{"formula": "Ba2CuO4", "sg": "I4/mmm", "xc": "r²SCAN", "density [g/cm³]": 6.44, "energy above competing phases [meV/atom]": 64, "cohesive energy [eV/atom]": 4.69, "states at Fermi level [per eV per atom]": 0.34}